First-principles data

## Na2InGaH4 (No. 38), +1.6% axial strain in the [001] direction
DFT-r2SCAN results
maximum distance from Na to its first-shell neighbors: 2.605 Å
mean ε_trans: -0.174 %

## NaBO2 (Cmc21), +1.5% uniaxial strain along [010]
DFT-HSE06 results
maximum distance from Na to its first-shell neighbors: 2.391 Å
mean ε_trans: -0.906 %

## NaLi2Zr3Rh3Sn3 (No. 44), at a pressure of 12 GPa
DFT-HSE06 results
maximum distance from Na to its first-shell neighbors: 2.777 Å
ΔV/V_0: -7.318 %

## Na2Pd3O4 (Immm)
DFT-HSE06 results
maximum distance from Na to its first-shell neighbors: 2.352 Å

## Na2PbI4 (No. 65)
DFT-r2SCAN results
maximum distance from Na to its first-shell neighbors: 3.258 Å

## Ba6NaCd2In3 (No. 71), biaxially strained by -1% in the (010) plane
DFT-r2SCAN results
maximum distance from Na to its first-shell neighbors: 4.345 Å
lattice strain perpendicular to the (010) planes: 0.942 %

## Na2YBiTe4 (No. 10), biaxially strained by -1% in the (100) plane
DFT-r2SCAN results
maximum distance from Na to its first-shell neighbors: 3.260 Å
lattice strain perpendicular to the (100) planes: 0.772 %

## K2NaInI4 (No. 10), +1.5% axial strain in the [010] direction
DFT-r2SCAN results
maximum distance from Na to its first-shell neighbors: 3.373 Å
mean ε_trans: -0.514 %

## K2Na2TiTe4 (No. 21), biaxially strained by +2% in the (100) plane
DFT-HSE06 results
maximum distance from Na to its first-shell neighbors: 3.082 Å
lattice strain perpendicular to the (100) planes: -0.824 %